Calculated properties

1. Ba2ZnAs2 (Ibam), bands: hse06, direction: fastest, kelvin: 300, field: 100, length: 50, screening: 0.0246: ensemble Monte Carlo (on r2SCAN's valleys corrected by HSE06, with an input set by hand) (remark: with an input chosen by hand) electron mobility along the field by Monte Carlo 100 cm²/(V s)
2. PaAs2 (P4/nmm): r2SCAN magnetic moment 0.00 μB/atom
3. AlTa2C MAX phase (P6_3/mmc, hexagonal): r2SCAN root-mean-square Fermi velocity 6.86 10⁵ m/s, plasma frequency along a 5.96 eV, plasma frequency along b 5.96 eV, plasma frequency along c 2.49 eV
4. LaAsP4 (P2_1/m, monoclinic): HSE06 magnetic moment 0.00 μB/atom